DFT results

## interstitial H atom at the (210) boundary of a Σ5 [001] symmetric tilt bicrystal of CsCl-type RuAl, segregant areal density 0.84 nm^-2
DFT-PBEsol results
remark: not checked against measurements
segregation energy from the same sort of site in bulk RuAl (negative if bound) (most stable site): -0.46 eV